{"formula": "product complex (PC) for the ligand exchange HfCl4(g) + In(CH3)3(g) → Hf(CH3)Cl3(g) + In(CH3)2Cl(g)", "case": "multiplicity = 1", "xc": "ωB97X-D3(BJ)", "In-Cl distance (bond that the reaction forms) [Å]": 2.56, "In-Cl Mayer bond order (bond that the reaction forms)": 0.46}